Computed values

1. NiBa3O4 in R-3c, W-for-Ni substitution (W_Ni), 1 in 4: PBEsol (remark: doubtful) total spin magnetic moment of the cell 4 Bohr magnetons
2. ScMgSe2 in P-3m1, S-for-Se substitution (S_Se) (next to 3 Mg and 3 Sc), 1 in 18: r2SCAN+D3(BJ)-ATM+SOC (remark: doubtful: it includes the strain energy of another functional's geometry) substitution energy E_sub -0.49 eV
3. V4Co3Ru in Im-3m: r²SCAN formation enthalpy -0.20 eV per atom
4. HfSbTe4 in C2/m, sheet, 1 layer: optB86b-vdW DOS within ~0.2 eV of EF 0.411 states/eV per atom
5. InSbTe3 in Cm: LDA calculated band gap 0.00 eV
6. HfAs in Cmcm, (110) surface, 10.0 Å film: r2SCAN+SOC calculated band gap 0.00 eV
7. GaKPo2 in I4/mcm, (101) surface, 5.5 Å film: HISS (remark: doubtful: it includes the strain energy of another functional's geometry) surface energy γ 0.13 J m⁻²
8. Tl2SrS2 in R-3m: rVV10 V/N 29.9 A^3/atom
9. CdZnSb2Te4Cl2 in C2/m: HISS directionally averaged hole effective mass (harmonic mean) 0.322 m_0
10. Ti5CrN6 in C2/m, (010) surface, 13.3 Å film: PBEsol (remark: not the ground state) surface energy γ 2.87 J m⁻²
11. InFe2Zr2 in P4/mbm: PBEsol cell length a 7.088 Å, lattice constant c 3.380 Å
12. wurtz-stannite GaCd2AgS4, Ni-for-Ga substitution (Ni_Ga), 1 in 4: PBEsol total spin magnetic moment of the cell 2.996 Bohr magnetons, largest on-site spin moment 1.322 Bohr magnetons
13. Cr3Mo5N8 in P3m1: PBEsol formation enthalpy -0.61 eV per atom
14. Ni4Au in C2/m: HSE06 (remark: doubtful: the cell isn't fully relaxed) magnetic moment 0.75 μB per atom
15. ZrI2Cl in Amm2, neutral I-on-Cl antisite, 32-atom cell, from the pure elements: r2SCAN+D3(BJ) formation energy 0.91 eV
16. stannite-type SnCdCu2S4, Ga-for-Sn substitution (Ga_Sn), 1 in 4: PBEsol (remark: doubtful) calculated largest eigenvalue gap in the neighborhood of the Fermi level 0.237 eV [expt.: undoped SnCdCu2S4 (I-42m): optical gap = 1.37 eV]
17. Sn3IrCa3 in C2/m, (110) surface, 8.4 Å film: vdW-DF2 (remark: doubtful: it includes the strain energy of another functional's geometry) surface energy γ 0.76 J m⁻²
18. Sr4SiGeF16 in C2/m: r²SCAN alloy formation enthalpy from the C2/m parent compounds Sr2SiF8 and Sr2GeF8 1.384 meV atom⁻¹
19. Sc4C3 in I-43d, In substituting for Sc, 1 in 16: r²SCAN cell length a 7.220 Å, doped-site bond distance d_avg, averaged over the 3 nearest neighbours 2.281 Å, relative change in volume per atom 0.643 %
20. Al2Sc3YN6 in C2/m: RS-DDH calculated largest eigenvalue gap in the neighborhood of the Fermi level 1.289 eV, calculated energy gap between occupied and unoccupied states 1.289 eV
21. Sr3AsSb in Pmmn: PBEsol elastic Debye temperature θD 220.0 K
22. AlCoVTi in F-43m, (110) surface, 4.2 Å film: r2SCAN+rVV10 magnetic moment 1.00 μB per atom
23. Sb2OSSe in C2/m: r2SCAN+D3(BJ)-ATM directionally averaged hole effective mass (harmonic mean) 0.927 m_0
24. TlSbO3 in R-3, S substituting for O, 1 in 18: PBEsol calculated largest eigenvalue gap in the neighborhood of the Fermi level 2.408 eV, calculated energy gap between occupied and unoccupied states 2.408 eV